Calculated properties

* BiRuY [F-43m], (110) surface, 4.7 Å film: DFT-PBE density of states within about 0.2 eV of the Fermi level 0.914 states/eV per atom
* NbMnGe4 [C2/m], (100) surface, 8.4 Å film: DFT-PBE density of states within about 0.2 eV of the Fermi level 0.674 states/eV per atom, spin polarisation near the Fermi level 0.90 %, largest spin moment on one atom 2.262 μB
* ZrHf [R-3m]: PW91 density of states within about 0.2 eV of the Fermi level 1.438 states/eV per atom, mean Fermi velocity 4.742 10⁵ m/s
* molybdenum digermanide (MoGe2) [Pnma], (001) surface, 17.1 Å film: rev-vdW-DF2 density of states within about 0.2 eV of the Fermi level 0.310 states/eV per atom
* W [Im-3m], (111) surface, 5.5 Å film: DFT-PBE density of states within about 0.2 eV of the Fermi level 0.800 states/eV per atom
* Al4CuPt [I422], (100) surface, 9.1 Å film: DFT-PBE (remark: doubtful) density of states within about 0.2 eV of the Fermi level 0.342 states/eV per atom
* Mo2AsP [Pmn2_1], (100) surface, 9.8 Å film: DFT-PBEsol density of states within about 0.2 eV of the Fermi level 0.637 states/eV per atom
* Zr2CN [C2/m], (010) surface, 4.9 Å film: RPBE density of states within about 0.2 eV of the Fermi level 0.387 states/eV per atom